SnP2 (tin phosphide) (#205) was studied in r2SCAN meta-GGA, where its Im ε_inter at ħω = 3 eV equals 21 and its Im ε_inter at ħω = 5 eV equals 14.
Within r2SCAN meta-GGA, BaCa7 (Fm-3m) is found to have a volume per atom of 46.0 A^3/atom.